Computed values

compound	symmetry	case	method	remark	result
diamond cubic Si	Fd-3m, #227	Mo in an interstitial position (Mo(i)), net magnetization 1 μB (q = +1), 0 μB (q = 0)	HISS	other motions may carry the capture; such barriers missed their lab check, and real ones can be far lower	Marcus capture barrier (electron capture at charge +1) 1.68 eV
monoclinic HfO2	P21/c	S on O's site, on the O site with 3 Hf neighbours at a mean 2.08 Å, net spin 0 μB at charge +6 and 1 μB at charge +5, in a metastable form at charge +5	HISS	it has rearranged away from the named sites; the same atoms are lower as another defect; one charge is never the lowest (negative U); an unsure charge correction; the carrier changes its orbital on the way; such barriers missed their lab check, and real ones can be far lower	Marcus capture barrier (electron capture at charge +6) 0.05 eV
4H-SiC	-	vacancy–vacancy defect pair (Va(Si)–Va(Si)), hk configuration on Si sites, total magnetic moment 6 μ_B for q = -2 and 5 μ_B for q = -3, metastable configuration for q = -2 and -3	DD-r2SCAN	the same atoms are lower as another defect; the pair isn't bound at some charges; such barriers missed their lab check, and real ones can be far lower	Marcus capture barrier (electron capture at charge -2) 0.07 eV
wurtzite GaN	-	Mn–vacancy defect pair (Mn(Ga)–Va(Ga)), net magnetization 1 μB (q = +2), 2 μB (q = +1)	r2SCAN meta-GGA	the spin is unsure; may be a broken-symmetry spin state; other motions may carry the capture; such barriers missed their lab check, and real ones can be far lower	Marcus capture barrier (electron capture at charge +2) 2.03 eV